Computed values

Within WC, orthorhombic IrGe(010) surface (No. 62) (7.1 Å thick) (remark: doubtful: it includes the strain energy of another functional's geometry) is found to have a surface formation energy of 1.91 J/m².
tetragonal CoAgAl<sub>2</sub>(110) surface (No. 123) (8.2 Å thick) was studied in LDA, where its density of states N(E) averaged over approximately E<sub>F</sub> ± 0.2 eV equals 0.498 states/eV per atom and its maximum spin magnetic moment on a single atom equals 0.000 μ_B.
Within LAK, rhombohedral rhodium(III) sulfide(0001) surface (No. 167) (5.3 Å thick) is found to have an ionization energy of 5.20 eV.
A hafnium atom occupying a niobium lattice site (HfNb) in tetragonal NbW<sub>2</sub>CrP<sub>2</sub> (No. 99) (substituted fraction x = 1/4) was studied in PET-OMat-S (machine-learned potential), where its substitution energy equals -0.05 eV.
Within r²SCAN, neutral tellurium on the antimony site (TeSb) (site 2 of 2) in trigonal GeGa<sub>2</sub>Sb<sub>2</sub>Te<sub>7</sub> (No. 156) (supercell size: 36 atoms) is found to have a density of states N(E) averaged over approximately E<sub>F</sub> ± 0.4 eV of 0.326 states/eV per atom.
Neutral sulfur on the tantalum site (STa) in trigonal TaWS<sub>4</sub> (No. 164) (vs. pure elements, 36 atoms/cell) was studied in PET-MAD-S 1.6 (machine-learned potential) (remark: doubtful: it includes the strain energy of another functional's geometry), where its defect formation energy equals 5.78 eV.
Within PBE, trigonal HfWCN (No. 156) (remark: doubtful: it includes the strain energy of another functional's geometry) is found to have an E<sub>f</sub> of -0.59 eV/atom.
Within PBEsol, corundum-type gallium oxide(0001) surface (9.0 Å thick) is found to have a surface formation energy of 1.12 J/m².
monoclinic Pt<sub>3</sub>Zn<sub>3</sub>Al<sub>2</sub> (No. 6) was studied in PBEsol, where its density of states N(E) averaged over approximately E<sub>F</sub> ± 0.4 eV equals 0.290 states/eV per atom.
trigonal TaGeSi(0001) surface (No. 153) (11.1 Å thick) was studied in PBE, where its density of states N(E) averaged over approximately E<sub>F</sub> ± 0.2 eV equals 0.678 states/eV per atom.
Within PBE+D3(BJ), a neutral vacant selenium site (VSe) (site 3 of 3) in trigonal In<sub>3</sub>GaTeSe<sub>3</sub> (No. 156) (vs. pure elements, 32 atoms/cell) (remark: doubtful) is found to have a defect formation energy of 2.34 eV.
AuSb2 (Pa-3) was studied in PBE, where its lattice parameter along the a axis equals 6.781 Å, its volumetric mass density equals 9.383 g/cc, its nearest-neighbor distance averaged over all atoms equals 2.813 Å and its min. internuclear distance equals 2.813 Å. As measured, AuSb2 (Pa-3) has a = 6.65 Å (C2 (pyrite type), diffraction) and a density of 9.98 g/cm³ (cubic).
A neutral vacant phosphorus site (VP) in monoclinic ordered GaP<sub>0.5</sub>As<sub>0.5</sub> (No. 8) (36-atom supercell under -0.75% (11-20) biaxial strain ({110} of the parent cubic lattice)) was studied in r2SCANh, where its maximum spin magnetic moment on a single atom equals 0.091 μ_B.
Within PET-MAD-S 1.6+D3(BJ) (machine-learned potential), a hafnium atom occupying a niobium lattice site (HfNb) in monoclinic ordered Ta<sub>0.5</sub>Nb<sub>0.5</sub>P<sub>2</sub> (No. 8) (substituted fraction x = 1/6) is found to have a substitution energy of -0.34 eV.
Within revPBE+D3(BJ), tetragonal ordered RbCl<sub>0.5</sub>I<sub>0.5</sub>(110) surface (No. 123) (14.6 Å thick) is found to have a surface formation energy of 0.32 J/m².
orthorhombic ordered Ba<sub>0.5</sub>Sr<sub>0.5</sub>Si<sub>2</sub> (No. 20) was studied in PBE, where its Debye temperature derived from elastic moduli equals 335.0 K.
Within AM05, cubic cesium tin(IV) iodide(111) surface (No. 225) (20.9 Å thick) (remark: doubtful: it includes the strain energy of another functional's geometry) is found to have a surface formation energy of 0.06 J/m².
TiNbO4 (I-4m2) was studied in LDA, where its total magnetic moment per atom equals 0.03 μ_B/atom.
InGa3O6 (Pc) was studied in LDA (remark: doubtful: it includes the strain energy of another functional's geometry), where its E<sub>f</sub> equals -2.09 eV/atom.
Within PET-OMat-S (machine-learned potential), Hf2Nb4B2C3 (C2) is found to have an E<sub>f</sub> of -0.67 eV/atom.
Within PBE+D3(BJ), a 2D sheet of trigonal titanium disulfide (No. 164) (3-layer) is found to have a cleavage energy E<sub>cl</sub> of 0.57 J/m².
Within HSE06@PBE, the (010) surface of Ga4PAs3 (Cm) (6.0 Å film) is found to have an EA of 4.53 eV.
Within PET-OMat-S (machine-learned potential), neutral interstitial hydrogen (H<sub>i</sub>) in orthorhombic ordered Si<sub>0.5</sub>Sn<sub>0.5</sub> (No. 40) (Sn-rich case, periodic cell with 48 atoms) is found to have a defect formation energy of 0.28 eV.
trigonal In<sub>2</sub>CS(11-20) surface (No. 156) (7.6 Å thick) was studied in rSCAN, where its EA equals 4.40 eV.